Simulation summary

* Ta (Im-3m), interstitial P, under 1 bar each of PH3 and H2, if no compound forms: PBEsol on rescaled r²SCAN geometries (remark: not checked against measurements; beyond the dilute limit, so only a formal value) base-10 logarithm of the solid solubility of phosphorus at 800 °C in atoms per matrix atom -0.8
* indium monophosphide, complex formed by a missing P atom and Mg incorporated on the In sublattice, charge +1, spin 1/2, about C3v symmetry, nucleus: Mg with 3 P at 2.46 Å, part of the defect, 4.65 Å from the atom with the most spin: DD-PBE0 on HSE06 geometries (remark: this charge is never the stable one) C<sub>Q</sub>(²⁵Mg) 23.6 MHz, atomic spin population (Voronoi partitioning) 0.051 electrons
* amorphous Al2O3 with 7.2 OH per nm², N atom (in C8H25N4Zr; bonded to 2 C and Zr; one of 3 alike) of reacted Zr(NMe2)4 (turned into C8H25N4Zr (with H from the slab, on O)), coverage 0.45 per nm²: HSE06 ΔSCF on r²SCAN+rVV10 geometries (remark: its lab check passed, but had no case like this; one small patch, and a learned potential made the glass; the surface is metastable, as it has a lower form; other products may be lower) E<sub>B</sub>(N 1s) (adsorbate-free surface E<sub>vac</sub> = 0, calibrated to one experimental line) 402.31 eV
* gaseous Ni(C2H4)(CO), name: carbonyl(ethylene)nickel: binary-encounter-Bethe (BEB) theory on Hartree-Fock orbitals with an ωB97M-V threshold (remark: not checked against measurements; its ionization threshold is unsure) electron-impact total ionization cross section (TICS) at 8 eV 0.0758 Å², electron-impact total ionization cross section (TICS) at 10 eV 0.409 Å², electron-impact total ionization cross section (TICS) at 12 eV 0.813 Å², electron-impact total ionization cross section (TICS) at 15 eV 1.65 Å²
* cleavage of the Ge-N bond by aqueous F⁻ in the GeF<sub>3</sub>-NH<sub>2</sub> cluster model of an oxidized Ge nitride surface, 3 additional explicit water molecules, 1 M etchant, associative mechanism: ωB97M-V/C-PCM//B3LYP-D4 (remark: this method missed its lab check) free energy of activation ΔG<sub>act</sub> (25 °C, max. rise from reactants or any prior minimum) 66.6 kJ/mol, base-10 logarithm of the per-bond Eyring rate in s⁻¹ at 25 °C and an etchant concentration of 1 mol L⁻¹ 1.1
* interstitial K in amorphous Ga<sub>2</sub>O<sub>3</sub>, q = +1, mean over supercells: DD-PBE0 on r²SCAN geometries (remark: not checked against measurements; a learned potential made the glass; a lower path may be missing) energy barrier to migrate 10 Å from the most stable site 3.25 eV
* Si_ad on RuAl(110) (mixed Al/Ru termination), Si areal density 1.3 nm⁻², minimum-energy site: rev-vdW-DF2 largest atomic displacement in the host lattice 0.09 angstrom, elastic energy of the host crystal 0.08 eV
* gallium monophosphide, complex formed by a missing Ga atom and S incorporated on the P sublattice, charge -1, spin 1/2, about Cs symmetry, nucleus: Ga with 4 P at 2.33 to 2.38 Å, 2.33 Å from the atom with the most spin, mean of 2 alike: r²SCAN on HSE06 geometries atomic spin population (Voronoi partitioning) 0.004 electrons
* uncovered (110) surface of TiO<sub>2</sub> in the rutile structure, reaction Ti* + 2 Zn(CH3)2(g) → [2 Zn in Ti's place]* + Ti(CH3)4(g) at a top Ti atom (originally bonded to 5 O), 1.15 nm^2 surface supercell: HSE06-D3(BJ)//r²SCAN+rVV10 (remark: not checked against measurements; sensitive to the slab's thickness) reaction energy of the conversion 3.19 eV
* gas-phase dissociative electron attachment e⁻ + La(SiMe3)Cl2 → LaCl2 + SiMe3⁻: r²SCAN-D4//ωB97X-D3(BJ) (remark: not checked against measurements) reaction threshold energy from thermochemistry at 0 K 1.45 eV
* polar orthorhombic HfO<sub>2</sub> (space group Pca2_1) with compensating V_O on 3.12% of O sites and La on 12.5% of cation sites, the dopants filling adjacent cation planes normal to the b axis in turn, Hf<sub>28</sub>La<sub>4</sub>O<sub>62</sub> periodic cell, no epitaxial constraint, relaxed lattice: r²SCAN+rVV10 (remark: not checked against measurements) average high-frequency dielectric constant ε<sub>∞</sub> 4.67
* first intermediate along the aqueous F⁻-mediated breaking of the Si-Si bond in Si(SiH<sub>3</sub>)(OH)<sub>2</sub>-SiH<sub>3</sub> (model cluster for silicon), no further explicit waters, etchant at 1 mol/L, associative path; at this point: adduct: ωB97M-V/SMD//B3LYP-D4 Wiberg bond order between the central Si and the leaving Si 0.85, intrinsic atomic orbital (IAO) charge on the Si center 1.27 e, partial charge on the leaving silicon from intrinsic atomic orbital analysis 0.24 e, Wiberg bond order (WBO) of the new silicon–fluorine bond 0.41
* amorphous InGaZnO<sub>4</sub> with 6.9 OH/nm², band of the bend of OH bonded to two Zn (the higher in wavenumber of 2 such; one mode per cell) at the reacting site after the step O-H* + SiH3(NiPr2) → O-SiH3* + HNiPr2, supercell cross-section 1.2 nm²: r²SCAN+rVV10 (remark: such values missed their lab check in r2SCAN+rVV10; one small patch, and a learned potential made the glass; the product may have lower forms) harmonic frequency 840 1/cm, harmonic wavenumber after deuteration (H → D) 622 1/cm
* gallium mononitride, complex formed by a missing N atom and S incorporated on the N sublattice, lowest-energy configuration for each charge state: DD-r²SCAN (remark: not checked against measurements) P<sub>min</sub> (q = 0), lowest principal value of the elastic dipole tensor P<sub>ij</sub> (P > 0 for expansion) 4.1 eV, P<sub>2</sub> (q = 0), elastic dipole tensor eigenvalue with P<sub>1</sub> ≤ P<sub>2</sub> ≤ P<sub>3</sub> (positive for expansion) 11.0 eV, largest principal value of the elastic dipole tensor in charge state 0 (positive for lattice expansion) 27.4 eV
* amorphous-phase In<sub>2</sub>O<sub>3</sub>, In atom (neighbours O at 2.06, 2.14, 2.26, 2.27, 2.32 and 2.40 Å; nearest metal In at 3.19 Å; 5.8 Å from the defect) at an O vacancy holding one H (charge 0; as H on metal; the missing O was bonded to 4 In; nearest metals In at 2.4 Å, In at 2.5 Å, In at 2.5 Å, In at 2.5 Å and In at 2.6 Å): HSE06 on r²SCAN geometries (remark: not checked against measurements; a learned potential made the glass; it may ionize in a larger cell; this method's Ga and In couplings were 30 to 70% too small in two measured radicals; the isotropic part lacks core polarization; this form is never the stable one in HSE06) ¹¹⁵In isotropic hyperfine coupling constant 85.0 MHz, ¹¹⁵In hyperfine coupling tensor principal component (smallest in magnitude) 82.0 MHz, ¹¹⁵In A-tensor principal value (middle by absolute value) 83.0 MHz, ¹¹⁵In A-tensor principal value (largest by absolute value) 88.0 MHz
* Si–Si cleavage step in silicon wet etching by aqueous HF<sub>2</sub>⁻ with NH<sub>4</sub>⁺ (cluster model Si(SiH<sub>3</sub>)<sub>2</sub>F-SiH<sub>3</sub>), extra explicit H2O: 3, etchant: 1 mol/L, preassociated, mechanism: associative: ωB97M-V/SMD//B3LYP-D4 (remark: this method missed its lab check; the change with temperature is unreliable) free energy of activation ΔG<sub>act</sub> (80 °C, max. rise from reactants or any prior minimum) 96.9 kJ/mol, log10(k<sub>Eyring</sub>/s⁻¹) per bond at 80 °C with 1 mol/L pre-associated etchant -1.5
* InAlP<sub>2</sub> (P-4m2), Ta incorporated on the Al sublattice: DFT-HSE06 (remark: spin-orbit coupling matters here, and is left out; less sure for a partly filled d or f shell) (+/2+) defect level above the top of the valence band 0.50 eV, (+/2+) defect level below the bottom of the conduction band 1.77 eV, (0/+) defect level above the top of the valence band 1.10 eV, (0/+) defect level below the bottom of the conduction band 1.17 eV
* amorphous In-Zn oxide (In:Zn = 1:2), In atom (bonded to 6 O; 2.66 Å from the defect) at interstitial H (charge +1; as a hydroxyl; nearest metals Zn at 2.4 Å, Zn at 2.5 Å, In at 2.7 Å, In at 2.7 Å and Zn at 3.0 Å): DFT-r2SCAN (remark: such values missed their lab check, which had only other elements; a learned potential made the glass) ¹¹⁵In C_Q 231 MHz, EFG asymmetry parameter η 0.72
* OH on S's site in free-standing monolayer GeS (puckered): r²SCAN+rVV10 (remark: such values missed their lab check) (0/+) defect level above the top of the valence band 0.89 eV, (0/+) defect level below the bottom of the conduction band 1.09 eV, position of the +1/0 defect transition level relative to E<sub>vac</sub> -4.44 eV, (−/0) defect level above the top of the valence band 1.36 eV, (−/0) defect level below the bottom of the conduction band 0.62 eV, position of the 0/-1 defect transition level relative to E<sub>vac</sub> -3.98 eV
* silicon dangling bond back-bonded to three silicon atoms near the interface of Al<sub>2</sub>O<sub>3</sub> with Si(001), 0.5 Å into the Si from interface 2, the lower (001) face of Si against Al2O3, total charge 0, reaction: Si-F + H2O → Si-OH + HF: DFT-HSE06 (remark: one path at one site in one model; an end point may not be fully relaxed; more than one step, with one saddle converged; the path dips below its end; not checked against measurements) barrier height for the reverse reaction 0.99 eV
* titanium(III) nitride (Fm-3m), Rh solute, chemical-potential range limited by precipitation of the pure elements or by vacancies forming spontaneously, without other compounds as competing phases: PBEsol on r²SCAN geometries (remark: the same calculation in r2SCAN missed its lab check) equilibrium activation energy Q for diffusion via Ti vacancies in the Ti-rich limit, measured from its lowest-energy site 5.96 eV, Q (V_N mechanism, equilibrium, Ti-rich, from the most stable site) 3.30 eV, Q (V_Ti mechanism, equilibrium, N-rich, from the most stable site) 2.66 eV, equilibrium activation energy Q for diffusion via N vacancies in the N-rich limit, measured from its lowest-energy site 10.16 eV
* monoclinic zirconium(IV) oxide, complex formed by N incorporated on the O sublattice and F incorporated on the O sublattice, charge -1, spin 1/2, on the O site with 4 Zr at a mean 2.21 Å and the O site with 3 Zr at a mean 2.09 Å, about C1 symmetry, nucleus: N with 4 Zr at 2.11 to 2.22 Å, part of the defect, 4.58 Å from the atom with the most spin: DD-PBE0 on HSE06 geometries isotropic part of the nitrogen-14 hyperfine tensor 0.12 MHz, ¹⁴N anisotropic hyperfine constant b (A∥ = a + 2b) 0.07 MHz, quadrupolar coupling constant C<sub>Q</sub> for nitrogen-14 0.42 MHz, atomic spin population (Voronoi partitioning) 0.001 electrons
* reaction Ru(PhEt)(chd)* → Ru(PhEt)* + chd* on Ru(10-15) precovered with 5.9 NH per nm², 1.69 nm² cell, PhEt: ethylbenzene, chd: 1,3-cyclohexadiene: r²SCAN+rVV10//rev-vdW-DF2 (remark: the same calculation in rev-vdW-DF2 missed its lab check on clean surfaces' barriers; the layer rearranges into a higher form than its reference, and a lower one may exist; the search may have missed a lower arrangement of the layer; no saddle, as the path falls straight to the products) barrier along the proposed path, relative to the gas-phase reactant -3.38 eV
* a 2-atom Co cluster on bare Si0.5Ge0.5(100), with buckled dimers (p(2×2)), lowest form found, including any reaction with the surface: r²SCAN+rVV10 (remark: an atom lies within the surface; it reacts with the surface, and a lower structure may well be missing) shortest Co-Co bond length in the cluster 2.64 angstrom, distance to the nearest surface Si atom 2.10 angstrom, total Bader charge of the cluster -1.18 e, Σm_Hirshfeld over the cluster atoms (spin only) 0.0 μB, adhesion energy from a single-point free-cluster reference at the supported geometry (positive if bound) 7.45 eV
* heavily doped AlSb (F-43m) with 1.56% substitution of Sb by C ([C] = 2.7×10²⁰ cm⁻³), ordered neutral dopants, r2SCAN+rVV10 lattice parameters of the pristine host, spin-orbit coupling neglected: LAK on r²SCAN geometries (remark: the same calculation in HSE06 missed its lab check) m*<sub>h</sub>,opt 0.415 m_0, unscreened Drude plasma energy 0.943 eV
* InAl<sub>3</sub>As<sub>4</sub> (P-43m), H incorporated on the As sublattice, chemically ordered alloy: DFT-HSE06 nearest-neighbor H-Al distance (charge state +2) 1.74 angstrom, H off-site displacement, q = +2 0.98 angstrom, nearest-neighbor H-Al distance (charge state 0) 1.85 angstrom, H off-site displacement, q = 0 1.33 angstrom, nearest-neighbor H-Al distance (charge state -1) 1.59 angstrom, H off-site displacement, q = -1 1.15 angstrom
* beta-carborundum, Mg incorporated on the Si sublattice, 3C polytype, charge +1, spin 3/2, about Td symmetry, nucleus: Si with 4 C at 1.88 to 1.89 Å, 3.42 Å from the atom with the most spin, mean of 12 alike: PBEsol on HSE06 geometries (remark: the isotropic part lacks core polarization) Fermi-contact hyperfine coupling a for silicon-29 1.36 MHz, ²⁹Si anisotropic HFCC A<sub>aniso</sub> (A∥ = A<sub>iso</sub> + 2A_aniso) -0.08 MHz
* amorphous oxide with a metal composition of In:Ga:Zn = 1:2:1, Ga atom (bonded to 4 O; 3.84 Å from the defect) at an O vacancy (charge 0; the missing O was bonded to 1 In and 2 Ga; nearest metals Ga at 1.5 Å, Ga at 1.8 Å, In at 2.9 Å, In at 2.9 Å and Zn at 3.2 Å): LAK on r²SCAN geometries (remark: such values missed their lab check; a learned potential made the glass) ⁷¹Ga NMR quadrupolar coupling parameter C_Q 30.5 MHz
* Mg<sub>3</sub>CdTe<sub>4</sub> (P-43m), Ti in an interstitial position, chemically ordered alloy: DD-RSH-CAM (remark: a lower state may be missing; spin-orbit coupling matters here, and is left out; less sure for a partly filled d or f shell; this method missed its lab check) (+/2+) defect level above the top of the valence band 2.02 eV, (+/2+) defect level below the bottom of the conduction band 1.33 eV, (0/+) defect level above the top of the valence band 3.08 eV, (0/+) defect level below the bottom of the conduction band 0.27 eV
* reaction H2* → 2 H* on Al-terminated θ-CuAl2(001) precovered with 4.8 N(CH3)2 per nm², cell cross-section 1.46 nm^2: RPBE//rev-vdW-DF2 (remark: not checked against measurements; the surface itself rearranges; the search may have missed a lower arrangement of the layer) reaction energy at infinite separation of the adsorbed species 0.34 eV
* otherwise clean Si(001)-2×1, reaction CH3* → CH2* + H* (decomposition of an adsorbed fragment; the group's H moves to a surface Si atom that is bonded to its site, and its C atom bonds to a surface Si atom that is bonded to its site) at neighbouring atoms of two dimers in one row (Si-CH3 and Si-H), slab area 2.36 nm² per cell: HSE06-D3(BJ)//r²SCAN+rVV10 (remark: its k-points omit Γ, so the gap may be too wide) computed thin-slab band gap with surface states for the starting surface 0.91 eV, top of the slab's occupied states referenced to vacuum before the step -5.27 eV, E<sub>LUMO</sub> of the slab vs. vacuum (before the step) -4.36 eV, computed thin-slab band gap including surface states at the transition state 0.77 eV
* clean β-Ga<sub>2</sub>O<sub>3</sub>(010) slab, surface Ga atom (bonded to 3 O, and to N of the adsorbate; level with the adsorbate-free surface's top heavy atom) beside reacted SiH3(NiPr2) (split into C6H16NSi (on Ga and O) and H (on Ga)), surface coverage 0.73 nm⁻²: PBEsol ΔSCF on r²SCAN+rVV10 geometries (remark: its lab check passed, but had no case like this; the surface is metastable, as it has a lower form; its calibration, in a metal, may not carry over; other products may be lower) E<sub>B</sub>(Ga 2p3/2) (adsorbate-free surface E<sub>vac</sub> = 0, calibrated to one experimental line) 1123.46 eV